Simulation summary

A neutral vacant Y site (site 2 of 3) in Y₆ScAlN₈ (R-3m, rhombohedral) (calculated in a cell of 48 atoms) was studied in DFT-PBEsol (remark: doubtful: the moment doesn't fit the electron count, so bands are partly filled on this k-mesh), where its net spin magnetic moment per cell equals 1.875 Bohr magnetons and its largest local magnetic moment (spin contribution) equals 0.240 Bohr magnetons.

InNiBi (110) (F-43m, cubic) (film 11.2 angstroms in thickness) was studied in optPBE-vdW (remark: doubtful: it includes the strain energy of another functional's geometry), where its surface energy σ equals 0.57 J m⁻².

Within HSEsol, Nb (111) (Fd-3m, cubic) (film 11.0 angstroms in thickness) (remark: doubtful: it includes the strain energy of another functional's geometry) is found to have a surface energy σ of 2.73 J m⁻². In the lab, Nb (Im-3m) shows a mean surface energy of 2.1 J/m² (high temperature, near melting point).

Within rSCAN, CdMg₃Zn₂O₆ (Cm, monoclinic) is found to have a computed E_gap of 2.02 eV.